Simulation summary

Crystal & System & Functional & Remark & Core-level Hf 4f7/2 binding energy (from the vacuum level of the adsorbate-free surface, calibrated to one measured line) [eV] \\
\hline
pristine (001) facet of m-HfO$_2$ & surface Hf atom (bonded to 4 O, and to 2 O of the adsorbate; 0.9 Å below the adsorbate-free surface's top heavy atom) beside intact adsorbed RuO4, areal coverage of 0.95 per square nanometer & PBEsol ΔSCF on r²SCAN+rVV10 geometries & its lab check passed, but had no case like this; the surface is metastable, as it has a lower form; its calibration, in a metal, may not carry over; a bond of the surface opens; less sure for a transition metal in a compound & 21.71 \\